Calculated properties

compound & method & remark & internal Ti-N bond length of the adsorbate [angstrom] \\
\hline
TiCp(NH)Cl2 adsorbed on N/Ti-terminated TiN(100) & rev-vdW-DF2 & some starts fell apart, so it may be short-lived & 1.79 \\